Computed values

Task: estimate the revTPSS result for FeNbO6Pb2 (P4/mmm) (+1.6% uniaxial strain parallel to [001]).
Answer: magnetic moment 0.4 μB/atom

Task: estimate the r2SCAN result for As3Mn4Na4P (P4mm).
Answer: magnetic moment 0.0 μB/atom

Task: estimate the r2SCAN result for F6FeK2Mn (P21/m).
Answer: magnetic moment 0.0 μB/atom

Q: What does PBEsol+U give for a nanosheet of Br2Mn?
A: The magnetic moment is 1.7 μB/atom.